Calculated properties

Crystal & Space group & System & Theory & Remark & Heat of formation [eV per atom] \\
\hline
GaAl3N3Sb & P3m1 & sheet, 1 layer & DFT (LDA) & doubtful: it includes the strain energy of another functional's geometry & -1.1 \\